First-principles data

compound; symmetry; case; method; result
monoclinic HfGeSiO6; P2; -; GGA-PBE; "cell parameter a 5.359 Å; cell parameter along the b axis 6.138 Å; cell parameter along the c axis 5.651 Å; density ρ 3.771 g cm⁻³; avg. NN distance r_NN 1.705 Å; angle between the a and c axes of the conventional cell 117.3 °"
rhombohedral ordered FeSn0.25Si0.75; R3; +0.5% uniaxial strain along [0001]; GGA-PBE; "cell parameter a 6.471 Å; cell parameter along the c axis 8.298 Å; density ρ 7.058 g cm⁻³; avg. NN distance r_NN 2.346 Å; minimum first-shell distance around Sn 2.532 Å; distance from tin to the furthest atom in its first coordination sphere 2.903 Å"